Within r2SCAN-D4//ωB97X-D3(BJ), the gas-phase dissociation SiEt2Cl → SiEtCl + C2H5 (remark: not checked against measurements) is found to have a bond dissociation energy (BDE) at 0 K of 2.31 eV.

Zr on In's site at the intrinsic stacking fault on (111) in InAs [F-43m] (charge +1, relative to its site in the bulk on the polar fault's lower-energy side) was studied in PBEsol on rescaled r2SCAN geometries (VASP) (remark: not checked against measurements; uncertain by about 0.005 eV from the potential step across the fault), where its segregation energy in a hexagonally stacked layer 0.4 Å from the fault centre towards the cation face equals -0.106 eV and its site energy E_site in hexagonal (ABA) stacking at a distance of 3.1 Å from the central plane of the fault in the anion-face direction equals -0.064 eV.